Simulation summary

1. SnO, neutral tin monovacancy in a sheet, O-rich limit, 36-atom supercell: PBE+D3 defect formation energy 1.21 eV